Simulation summary

RbCr3Se3 (P63/m); r2SCAN; mean Bader charge (Rb) 0.83 e; mean Bader charge (Cr) 0.82 e; mean Bader charge (Se) -1.09 e
K2SnTe2S (C2/m); r2SCAN+rVV10; mean Bader charge (K) 0.83 e; mean Bader charge (Sn) 0.99 e; mean Bader charge (Te) -0.76 e; mean Bader charge (S) -1.13 e
CsRbAuSb (P21/m); r2SCAN+rVV10; mean Bader charge (Cs) 0.72 e; mean Bader charge (Rb) 0.73 e; mean Bader charge (Au) -0.71 e; mean Bader charge (Sb) -0.75 e
Ca4RuGa (C2/c); r2SCAN; mean Bader charge (Ca) 1.19 e; mean Bader charge (Ru) -2.00 e; mean Bader charge (Ga) -2.78 e
ScTaB4 (Immm); r2SCAN; mean Bader charge (Sc) 1.54 e; mean Bader charge (Ta) 1.51 e; mean Bader charge (B) -0.76 e
Ni2Rh4IrPt2 (C2/m); r2SCAN; mean Bader charge (Ni) 0.32 e; mean Bader charge (Rh) 0.02 e; mean Bader charge (Ir) -0.09 e; mean Bader charge (Pt) -0.31 e
Y2ScCuAl3Ge2 (Amm2); r2SCAN; mean Bader charge (Y) 1.55 e; mean Bader charge (Sc) 1.50 e; mean Bader charge (Cu) -2.00 e; mean Bader charge (Al) 0.60 e; mean Bader charge (Ge) -2.20 e
Sc4AgGa2Al (R-3m); r2SCAN; mean Bader charge (Sc) 1.41 e; mean Bader charge (Ag) -1.42 e; mean Bader charge (Ga) -1.46 e; mean Bader charge (Al) -1.31 e
C5H5NCl2 (P21/m); r2SCAN+rVV10; mean Bader charge (C) 0.24 e; mean Bader charge (H) 0.23 e; mean Bader charge (N) -1.38 e; mean Bader charge (Cl) -0.48 e
ScCr6GaGe5 (Pm); r2SCAN; mean Bader charge (Sc) 1.57 e; mean Bader charge (Cr) 0.46 e; mean Bader charge (Ga) -0.21 e; mean Bader charge (Ge) -0.82 e
Na5CoO2Se (P4/mmm); r2SCAN; mean Bader charge (Na) 0.84 e; mean Bader charge (Co) 0.26 e; mean Bader charge (O) -1.40 e; mean Bader charge (Se) -1.65 e
Rh2WIn (P4/mmm); r2SCAN; mean Bader charge (Rh) -0.67 e; mean Bader charge (W) 0.84 e; mean Bader charge (In) 0.51 e
SbCNS3F6 (P-1); r2SCAN+rVV10; mean Bader charge (Sb) 3.40 e; mean Bader charge (C) 0.65 e; mean Bader charge (N) -1.37 e; mean Bader charge (S) 0.55 e; mean Bader charge (F) -0.72 e
MgGa2 (Cmmm); r2SCAN; mean Bader charge (Mg) 1.55 e; mean Bader charge (Ga) -0.77 e
Ti6AgIn5 (Cmmm); r2SCAN; mean Bader charge (Ti) 0.94 e; mean Bader charge (Ag) -1.19 e; mean Bader charge (In) -0.89 e
K4PbPu3O12 (R-3); r2SCAN+U; mean Bader charge (K) 0.86 e; mean Bader charge (Pb) 1.53 e; mean Bader charge (Pu) 2.68 e; mean Bader charge (O) -1.08 e
Cr2V4Se9 (C2/c); r2SCAN; mean Bader charge (Cr) 1.24 e; mean Bader charge (V) 1.37 e; mean Bader charge (Se) -0.88 e
K4EuGe2Se6 (C2); r2SCAN+rVV10; mean Bader charge (K) 0.80 e; mean Bader charge (Eu) 1.49 e; mean Bader charge (Ge) 0.79 e; mean Bader charge (Se) -1.05 e
C6H2CaO4S (Pbcm); r2SCAN+rVV10; mean Bader charge (Ca) 1.68 e; mean Bader charge (H) 0.10 e; mean Bader charge (C) 0.50 e; mean Bader charge (O) -1.31 e; mean Bader charge (S) 0.36 e
RbAgYCl5 (C2/c); r2SCAN+rVV10; mean Bader charge (Rb) 0.88 e; mean Bader charge (Ag) 0.60 e; mean Bader charge (Y) 2.18 e; mean Bader charge (Cl) -0.73 e
AuIn3O6 (P-1); r2SCAN; mean Bader charge (Au) 1.17 e; mean Bader charge (In) 1.97 e; mean Bader charge (O) -1.18 e
TaIrZn2 (Pmmn); r2SCAN; mean Bader charge (Ta) 1.44 e; mean Bader charge (Ir) -1.70 e; mean Bader charge (Zn) 0.13 e
NaLi3Ru2O6 (C2/m); r2SCAN; mean Bader charge (Na) 0.86 e; mean Bader charge (Li) 0.91 e; mean Bader charge (Ru) 1.77 e; mean Bader charge (O) -1.19 e
NiU2O6 (P321); r2SCAN+U; mean Bader charge (Ni) 1.36 e; mean Bader charge (U) 2.89 e; mean Bader charge (O) -1.19 e
TiNiPd (C2/m); r2SCAN; mean Bader charge (Ti) 1.46 e; mean Bader charge (Ni) -0.63 e; mean Bader charge (Pd) -0.83 e
Zr5AuZn4 (P4/mmm); r2SCAN; mean Bader charge (Zr) 1.17 e; mean Bader charge (Au) -1.49 e; mean Bader charge (Zn) -1.09 e
GdSeCl (Pmmn); r2SCAN+rVV10; mean Bader charge (Gd) 1.96 e; mean Bader charge (Se) -1.23 e; mean Bader charge (Cl) -0.73 e
NaMn3V4O12 (C2/m); r2SCAN+U; mean Bader charge (Na) 0.89 e; mean Bader charge (Mn) 1.76 e; mean Bader charge (V) 2.14 e; mean Bader charge (O) -1.23 e
LiBa3PtO6 (R-3c); r2SCAN; mean Bader charge (Li) 0.91 e; mean Bader charge (Ba) 1.55 e; mean Bader charge (Pt) 1.67 e; mean Bader charge (O) -1.20 e
CsLaGeSe4 (P21); r2SCAN+rVV10; mean Bader charge (Cs) 0.82 e; mean Bader charge (La) 1.88 e; mean Bader charge (Ge) 1.00 e; mean Bader charge (Se) -0.92 e
Zr4Co2In4Sn (P2/m); r2SCAN; mean Bader charge (Zr) 1.28 e; mean Bader charge (Co) -1.22 e; mean Bader charge (In) -0.51 e; mean Bader charge (Sn) -0.65 e
CaYCo2Si4 (Amm2); r2SCAN; mean Bader charge (Ca) 1.36 e; mean Bader charge (Y) 1.71 e; mean Bader charge (Co) -0.96 e; mean Bader charge (Si) -0.29 e